## WMoS2Se2 (P-6m2), neutral sulfur-on-molybdenum antisite defect, 24-site supercell
PBE+D3(BJ) results
remark: doubtful: the moment doesn't fit the electron count, so bands are partly filled on this k-mesh
computed energy separation between the highest filled and lowest empty states: 0.000 eV

## TaNb5N6 (Pmm2), hafnium replacing niobium (site 3 of 3), 10% Hf doping
DFT-PBE results
computed energy separation between the highest filled and lowest empty states: 0.000 eV

## SiGe (Cm), neutral vacant germanium site (site 3 of 3), 32-site supercell
GFN1-xTB (tight binding) results
computed energy separation between the highest filled and lowest empty states: 0.000 eV

## SnSi7 (P-43m), neutral vacant tin site, 32-site supercell
DFT-PBE results
remark: doubtful: the moment doesn't fit the electron count, so bands are partly filled on this k-mesh
computed energy separation between the highest filled and lowest empty states: 0.000 eV

## trirutile-type lithium hexafluorotitanate, iron replacing titanium, 1 in every 4 substituted
hybrid DFT (HSE06) results
computed energy separation between the highest filled and lowest empty states: 2.158 eV
net μ_spin per cell: 4 Bohr magnetons
maximum local spin moment: 3.288 Bohr magnetons

## Cd2HgSTe2 (P3m1), bismuth replacing tellurium (next to 1 Cd and 3 Hg), 1 in every 8 substituted
DFT-PBEsol results
remark: doubtful: the moment doesn't fit the electron count, so bands are partly filled on this k-mesh
computed energy separation between the highest filled and lowest empty states: 0.000 eV

## Ta2Nb4AsP5 (Cm), neutral arsenic interstitial, 36-site supercell
optB86b-vdW results
computed energy separation between the highest filled and lowest empty states: 0.000 eV

## TaNb2N3 (R32), biaxially strained by -1% in the (0001) plane
hybrid DFT (HSE06) results
computed energy separation between the highest filled and lowest empty states: 0.143 eV

## Li2SrHfGe2 (P-62m), neutral germanium-on-lithium antisite defect, 36-site supercell
DFT-PBE results
computed energy separation between the highest filled and lowest empty states: 0.000 eV

## TiSnSe4 (P3m1), gallium replacing titanium, 1 in every 4 substituted
PBE+D3(BJ) results
computed energy separation between the highest filled and lowest empty states: 0.000 eV

## InGaAlSb3 (Imm2), neutral vacant aluminum site, 30-atom supercell at +2% (100) epitaxial strain, {100} in tetragonal indexing
PBE+D3(BJ) results
computed energy separation between the highest filled and lowest empty states: 0.000 eV

## CdZn3S2Te2 (Cmm2), gallium replacing zinc (site 2 of 2), 16.7% Ga doping, -2% biaxial strain in the (010) plane ({100} in the parent tetragonal cell)
DFT (LDA) results
computed energy separation between the highest filled and lowest empty states: 0.000 eV

## Sn4Ge3Si5 (Cm), neutral vacant germanium site (next to 3 Si and 1 Sn), 36-site supercell
DFT (LDA) results
computed energy separation between the highest filled and lowest empty states: 0.000 eV

## Ge3Si5 (Cm), neutral vacant germanium site (site 3 of 3), 32-site supercell
DFT-PBE results
computed energy separation between the highest filled and lowest empty states: 0.000 eV

## GaAl2AsSb2 (P3m1), tin replacing antimony (next to 1 Al and 3 Ga), 1 in every 8 substituted
DFT (LDA) results
computed energy separation between the highest filled and lowest empty states: 0.000 eV

## Cu2ZnSnS4 (I-4)
DFT-PBEsol results
computed energy separation between the highest filled and lowest empty states: 0.131 eV